Calculated properties

* Rh(111) with adsorbed AlHCl2: detailed balance with unit sticking on rev-vdW-DF2 (remark: this method missed its lab check on binding energies) log10 of the desorption rate constant in s⁻¹ (200 °C) -13.2, log10 of the desorption rate constant in s⁻¹ (300 °C) -8.1, log10 of the desorption rate constant in s⁻¹ (400 °C) -4.5
* graphene-supported Sn_6 cluster, before reaction with the surface: rev-vdW-DF2 (remark: the same calculation in r2SCAN+rVV10 missed its lab check) energy of the heaped or upright form less the flat-lying form -1.24 eV